Simulation summary

[scalar-relativistic r2SCAN] chlorine–nickel neutral-atom pair in isolation, lowest electronic state found, interaction energy divided by the bare nuclear Coulomb repulsion (remark: not checked against measurements): Coulomb screening factor for atoms 1.1 Å apart = 0.00558, Coulomb screening factor for atoms 1.2 Å apart = 0.00362, Coulomb screening factor for atoms 1.3 Å apart = 0.00218, Coulomb screening factor for atoms 1.4 Å apart = 0.00111, Coulomb screening factor for atoms 1.5 Å apart = 0.000333, Coulomb screening factor for atoms 1.6 Å apart = -0.000217
[scalar-relativistic r2SCAN] rubidium–tungsten neutral-atom pair in isolation, lowest electronic state found, interaction energy divided by the bare nuclear Coulomb repulsion (remark: not checked against measurements): Coulomb screening factor for atoms 0.8 Å apart = 0.0116, Coulomb screening factor for atoms 0.9 Å apart = 0.00816, Coulomb screening factor for atoms 1 Å apart = 0.00575
[scalar-relativistic r2SCAN] lithium–manganese neutral-atom pair in isolation, lowest electronic state found, interaction energy divided by the bare nuclear Coulomb repulsion (remark: not checked against measurements): Coulomb screening factor for atoms 1.3 Å apart = 0.00675, Coulomb screening factor for atoms 1.4 Å apart = 0.00529, Coulomb screening factor for atoms 1.5 Å apart = 0.00413, Coulomb screening factor for atoms 1.6 Å apart = 0.00315, Coulomb screening factor for atoms 1.8 Å apart = 0.00160, Coulomb screening factor for atoms 2 Å apart = 0.000517
[scalar-relativistic r2SCAN] iron–iodine neutral-atom pair in isolation, lowest electronic state found, interaction energy divided by the bare nuclear Coulomb repulsion (remark: not checked against measurements): Coulomb screening factor for atoms 1.3 Å apart = 0.00284, Coulomb screening factor for atoms 1.4 Å apart = 0.00192, Coulomb screening factor for atoms 1.5 Å apart = 0.00126, Coulomb screening factor for atoms 1.6 Å apart = 0.000784, Coulomb screening factor for atoms 1.8 Å apart = 0.000181, Coulomb screening factor for atoms 2 Å apart = -0.000132
[scalar-relativistic r2SCAN] lithium–aluminum neutral-atom pair in isolation, lowest electronic state found, interaction energy divided by the bare nuclear Coulomb repulsion (remark: not checked against measurements): Coulomb screening factor for atoms 2 Å apart = 3.99e-05, Coulomb screening factor for atoms 2.2 Å apart = -0.00236
[scalar-relativistic r2SCAN] an isolated pair of neutral W and Os atoms, lowest electronic state found, the interaction energy over the bare nuclei's repulsion (remark: not checked against measurements): Coulomb screening factor for atoms 1 Å apart = 0.00340
[scalar-relativistic r2SCAN] beryllium–tantalum neutral-atom pair in isolation, lowest electronic state found, interaction energy divided by the bare nuclear Coulomb repulsion (remark: not checked against measurements; lacks spin-orbit coupling, which matters here): Coulomb screening factor for atoms 1.3 Å apart = 0.00296, Coulomb screening factor for atoms 1.4 Å apart = 0.00212, Coulomb screening factor for atoms 1.5 Å apart = 0.00147, Coulomb screening factor for atoms 1.6 Å apart = 0.000988, Coulomb screening factor for atoms 1.8 Å apart = 0.000213, Coulomb screening factor for atoms 2 Å apart = -0.000441
[scalar-relativistic r2SCAN] an isolated pair of neutral Se and Cs atoms, lowest electronic state found, the interaction energy over the bare nuclei's repulsion (remark: not checked against measurements): Coulomb screening factor for atoms 0.3 Å apart = 0.121, Coulomb screening factor for atoms 0.35 Å apart = 0.0962, Coulomb screening factor for atoms 0.4 Å apart = 0.0761, Coulomb screening factor for atoms 0.45 Å apart = 0.0604, Coulomb screening factor for atoms 0.5 Å apart = 0.0491, Coulomb screening factor for atoms 0.6 Å apart = 0.0339
[scalar-relativistic r2SCAN] lithium–antimony neutral-atom pair in isolation, lowest electronic state found, interaction energy divided by the bare nuclear Coulomb repulsion (remark: not checked against measurements): Coulomb screening factor for atoms 0.1 Å apart = 0.463, Coulomb screening factor for atoms 0.125 Å apart = 0.399, Coulomb screening factor for atoms 0.15 Å apart = 0.350, Coulomb screening factor for atoms 0.2 Å apart = 0.278, Coulomb screening factor for atoms 0.25 Å apart = 0.222, Coulomb screening factor for atoms 0.3 Å apart = 0.177
[scalar-relativistic r2SCAN] boron–argon neutral-atom pair in isolation, lowest electronic state found, interaction energy divided by the bare nuclear Coulomb repulsion (remark: not checked against measurements): Coulomb screening factor for atoms 2.2 Å apart = 0.000713, Coulomb screening factor for atoms 2.4 Å apart = 0.000391, Coulomb screening factor for atoms 2.6 Å apart = 0.000190, Coulomb screening factor for atoms 2.8 Å apart = 7.33e-05, Coulomb screening factor for atoms 3 Å apart = 1.13e-05
[scalar-relativistic r2SCAN] sodium–arsenic neutral-atom pair in isolation, lowest electronic state found, interaction energy divided by the bare nuclear Coulomb repulsion (remark: not checked against measurements): Coulomb screening factor for atoms 1.1 Å apart = 0.00800, Coulomb screening factor for atoms 1.2 Å apart = 0.00589, Coulomb screening factor for atoms 1.3 Å apart = 0.00443, Coulomb screening factor for atoms 1.4 Å apart = 0.00339, Coulomb screening factor for atoms 1.5 Å apart = 0.00263, Coulomb screening factor for atoms 1.6 Å apart = 0.00204
[scalar-relativistic r2SCAN] an isolated pair of neutral Sn and Xe atoms, lowest electronic state found, the interaction energy over the bare nuclei's repulsion (remark: not checked against measurements): Coulomb screening factor for atoms 2.4 Å apart = 0.000109, Coulomb screening factor for atoms 2.6 Å apart = 4.58e-05, Coulomb screening factor for atoms 2.8 Å apart = 1.27e-05, Coulomb screening factor for atoms 3 Å apart = -3.22e-06, Coulomb screening factor for atoms 3.25 Å apart = -1.04e-05
[scalar-relativistic r2SCAN] arsenic–bismuth neutral-atom pair in isolation, lowest electronic state found, interaction energy divided by the bare nuclear Coulomb repulsion (remark: not checked against measurements; lacks spin-orbit coupling, which matters here): Coulomb screening factor for atoms 1.1 Å apart = 0.00419, Coulomb screening factor for atoms 1.2 Å apart = 0.00294, Coulomb screening factor for atoms 1.3 Å apart = 0.00207, Coulomb screening factor for atoms 1.4 Å apart = 0.00144, Coulomb screening factor for atoms 1.5 Å apart = 0.000985, Coulomb screening factor for atoms 1.6 Å apart = 0.000645
[scalar-relativistic r2SCAN] an isolated pair of neutral Ti and Kr atoms, lowest electronic state found, the interaction energy over the bare nuclei's repulsion (remark: not checked against measurements; r2SCAN's free Ti atom has a configuration that isn't the lowest in CCSD(T)): Coulomb screening factor for atoms 0.9 Å apart = 0.0158, Coulomb screening factor for atoms 1 Å apart = 0.0114, Coulomb screening factor for atoms 1.1 Å apart = 0.00840, Coulomb screening factor for atoms 1.2 Å apart = 0.00627, Coulomb screening factor for atoms 1.3 Å apart = 0.00465, Coulomb screening factor for atoms 1.4 Å apart = 0.00347
[scalar-relativistic r2SCAN] nitrogen–scandium neutral-atom pair in isolation, lowest electronic state found, interaction energy divided by the bare nuclear Coulomb repulsion (remark: not checked against measurements; the basis may hold a barely bound electron too tightly): Coulomb screening factor for atoms 0.5 Å apart = 0.0912
[scalar-relativistic r2SCAN] helium–cesium neutral-atom pair in isolation, lowest electronic state found, interaction energy divided by the bare nuclear Coulomb repulsion (remark: not checked against measurements): Coulomb screening factor for atoms 0.8 Å apart = 0.0358, Coulomb screening factor for atoms 0.9 Å apart = 0.0271, Coulomb screening factor for atoms 1 Å apart = 0.0210, Coulomb screening factor for atoms 1.1 Å apart = 0.0166, Coulomb screening factor for atoms 1.2 Å apart = 0.0132, Coulomb screening factor for atoms 1.3 Å apart = 0.0106
[scalar-relativistic r2SCAN] neon–vanadium neutral-atom pair in isolation, lowest electronic state found, interaction energy divided by the bare nuclear Coulomb repulsion (remark: not checked against measurements): Coulomb screening factor for atoms 0.125 Å apart = 0.427, Coulomb screening factor for atoms 0.15 Å apart = 0.372, Coulomb screening factor for atoms 0.2 Å apart = 0.284, Coulomb screening factor for atoms 0.25 Å apart = 0.221, Coulomb screening factor for atoms 0.3 Å apart = 0.178, Coulomb screening factor for atoms 0.35 Å apart = 0.147
[scalar-relativistic r2SCAN] arsenic–iridium neutral-atom pair in isolation, lowest electronic state found, interaction energy divided by the bare nuclear Coulomb repulsion (remark: not checked against measurements): Coulomb screening factor for atoms 0.35 Å apart = 0.0834, Coulomb screening factor for atoms 0.4 Å apart = 0.0652, Coulomb screening factor for atoms 0.45 Å apart = 0.0517, Coulomb screening factor for atoms 0.5 Å apart = 0.0412, Coulomb screening factor for atoms 0.6 Å apart = 0.0258, Coulomb screening factor for atoms 0.7 Å apart = 0.0167
[scalar-relativistic r2SCAN] boron–antimony neutral-atom pair in isolation, lowest electronic state found, interaction energy divided by the bare nuclear Coulomb repulsion (remark: not checked against measurements): Coulomb screening factor for atoms 0.4 Å apart = 0.111, Coulomb screening factor for atoms 0.45 Å apart = 0.0924, Coulomb screening factor for atoms 0.5 Å apart = 0.0772, Coulomb screening factor for atoms 0.6 Å apart = 0.0533, Coulomb screening factor for atoms 0.7 Å apart = 0.0366, Coulomb screening factor for atoms 0.8 Å apart = 0.0255
[scalar-relativistic r2SCAN] sodium–molybdenum neutral-atom pair in isolation, lowest electronic state found, interaction energy divided by the bare nuclear Coulomb repulsion (remark: not checked against measurements): Coulomb screening factor for atoms 0.5 Å apart = 0.0703, Coulomb screening factor for atoms 0.6 Å apart = 0.0465, Coulomb screening factor for atoms 0.7 Å apart = 0.0316, Coulomb screening factor for atoms 0.8 Å apart = 0.0227, Coulomb screening factor for atoms 0.9 Å apart = 0.0169, Coulomb screening factor for atoms 1 Å apart = 0.0128
[scalar-relativistic r2SCAN] tellurium–gold neutral-atom pair in isolation, lowest electronic state found, interaction energy divided by the bare nuclear Coulomb repulsion (remark: not checked against measurements): Coulomb screening factor for atoms 1.5 Å apart = 0.000892, Coulomb screening factor for atoms 1.6 Å apart = 0.000580, Coulomb screening factor for atoms 1.8 Å apart = 0.000203, Coulomb screening factor for atoms 2 Å apart = 1.54e-05, Coulomb screening factor for atoms 2.2 Å apart = -7.11e-05, Coulomb screening factor for atoms 2.4 Å apart = -0.000104
[scalar-relativistic r2SCAN] niobium–indium neutral-atom pair in isolation, lowest electronic state found, interaction energy divided by the bare nuclear Coulomb repulsion (remark: not checked against measurements): Coulomb screening factor for atoms 0.35 Å apart = 0.0974, Coulomb screening factor for atoms 0.4 Å apart = 0.0765, Coulomb screening factor for atoms 0.45 Å apart = 0.0612, Coulomb screening factor for atoms 0.5 Å apart = 0.0501, Coulomb screening factor for atoms 0.6 Å apart = 0.0347, Coulomb screening factor for atoms 0.7 Å apart = 0.0239
[scalar-relativistic r2SCAN] technetium–mercury neutral-atom pair in isolation, lowest electronic state found, interaction energy divided by the bare nuclear Coulomb repulsion (remark: not checked against measurements): Coulomb screening factor for atoms 0.4 Å apart = 0.0631, Coulomb screening factor for atoms 0.45 Å apart = 0.0495, Coulomb screening factor for atoms 0.5 Å apart = 0.0392, Coulomb screening factor for atoms 0.6 Å apart = 0.0259, Coulomb screening factor for atoms 0.7 Å apart = 0.0175, Coulomb screening factor for atoms 0.8 Å apart = 0.0118
[scalar-relativistic r2SCAN] an isolated pair of neutral Li and Hg atoms, lowest electronic state found, the interaction energy over the bare nuclei's repulsion (remark: not checked against measurements): Coulomb screening factor for atoms 2.6 Å apart = -0.000128